Compound; System; Method; Remark; Local s spin magnetization inside the PAW sphere [electrons]; α minus β p-electron population in the atom's PAW sphere [electrons]
am-InGaZnO4; "O atom (neighbours Ga at 1.77 Å (which has 3 O), Ga at 1.88 Å (5 O), Zn at 2.00 Å (4 O); 3.02 Å from the defect) at an O vacancy (charge +1; the missing O was bonded to 2 Ga and 1 Zn; nearest metals Ga at 1.8 Å, Ga at 1.8 Å, Zn at 2.4 Å, Ga at 3.9 Å and In at 3.9 Å)"; r2SCAN; "a learned potential made the glass; this form is never the stable one in HSE06"; 0.003; 0.064